O vacancy with added 2 H near the interface of orthorhombic Hf0.5Zr0.5O2(100) on amorphous SiO2, 0.7 Å from interface 1, on the orthorhombic Hf$_{0.5}$Zr$_{0.5}$O$_2$ side | HSE06 hybrid DFT (remark: one site in one model; not checked against measurements) | passivation reaction energy (negative if exothermic) exchanging atoms with H2 molecules (Fermi level at mid-gap of orthorhombic Hf0.5Zr0.5O2) -0.64 eV
the reaction N(CH3)3* → CH3N(CH2)CH3* + H* on Al-terminated RuAl(100) | r2SCAN+rVV10//rev-vdW-DF2 (remark: the same calculation in rev-vdW-DF2 missed its lab check) | activation barrier relative to the adsorbed reactant 1.44 eV | E$_{TS}$ − E(gas-phase reactant) 0.37 eV
aqueous conversion of [Sn(C2O4)(OH)2(H2O)2] (octahedral, singlet, ligand bound by 2 carboxyl O) to [Sn(C2O4)(OH)2(H2O)3] (pentagonal bipyramidal, singlet, ligand bound by 2 carboxyl O), balanced by liquid water; ligand, in any protonation state: oxalate | LC-ωPBE-D3(BJ)/SMD//B3LYP-D4 with no outer waters (remark: not checked against measurements) | standard-state Gibbs free energy change (25 °C) 23.2 kJ mol⁻¹
amorphous SiO$_2$ film surface with an areal OH density of 4.1/nm², MoOF4 adsorbed on a full inhibitor layer of (dimethylamino)trimethylsilane (bound by SiMe3(NMe2) + H* → SiC3H9* + C2H7N; 2.8 per nm²), less one molecule per cell,, 1.45 nm² periodic slab model | optB88-vdW//r2SCAN+rVV10 (remark: not checked against measurements; one patch of a glass that a learned potential made; the slab has a lower form) | molecular ΔE$_{ads}$ (negative for binding) -0.82 eV